Formula & Symmetry & Case & Functional & Remark & Dopant acceptor level above the valence-band top [eV] & Defect's deepest level, from the nearer band edge [eV] \\
\hline
MgAu2HfO4 & P2/c & N on O's site & a hydrogen-like model (on r2SCAN's band mass) & a hydrogen-like estimate & 0.04 & 0.04 \\
BrCl$_{4}$IK$_{2}$PbSn & P$\bar{1}$ & sulfur atom occupying a chlorine lattice site ($\mathrm{S_{Cl}}$) & r2SCAN+rVV10, against HSE06's band edges & - & 0.55 & 0.55 \\
PaOI3 & C2/m & Zr on Pa's site & r2SCAN+rVV10, against HSE06's band edges & - & 0.60 & 0.60 \\
Al$_{4}$As$_{2}$CdS$_{4}$ & C222 & beryllium atom occupying an aluminum lattice site ($\mathrm{Be_{Al}}$) & r2SCAN+rVV10, against HSE06's band edges & - & 0.72 & 0.72 \\
BaO$_{5}$PdY$_{2}$ & P4/mbm & calcium atom occupying an yttrium lattice site ($\mathrm{Ca_{Y}}$) & r2SCAN+rVV10, against HSE06's band edges & - & 0.62 & 0.62 \\
BeCdTe$_{2}$ & I$\bar{4}$2d & antimony atom occupying a tellurium lattice site ($\mathrm{Sb_{Te}}$) & r2SCAN+rVV10, against HSE06's band edges & - & 0.65 & 0.65 \\
AlNdO$_{12}$Pb$_{3}$Ti$_{3}$ & R3c & scandium atom occupying a titanium lattice site ($\mathrm{Sc_{Ti}}$) & a hydrogen-like model (on r2SCAN's band mass) & a hydrogen-like estimate; 4f levels left out & 0.00 & 0.00 \\
La$_{2}$O$_{5}$Sn & Pnma & calcium atom occupying a lanthanum lattice site ($\mathrm{Ca_{La}}$) & r2SCAN, against HSE06's band edges & - & 1.27 & 1.27 \\